Computed values

| Compound | Space group | System | Theory | DOS near E_F (about ±0.2 eV) [states/eV per atom] | Average Fermi velocity [10⁵ m/s] | Voigt–Reuss–Hill shear modulus [GPa] | Young's modulus (Voigt–Reuss–Hill average) [GPa] | Elastic stiffness constant C11 [GPa] | Elastic stiffness constant C12 [GPa] |
|---|---|---|---|---|---|---|---|---|---|
| TiRu | Pm-3m, No. 221 | constrained to the ZrRu lattice | PBE | 0.296 | 4.970 | 60.28 | 146.9 | 218.4 | 21.25 |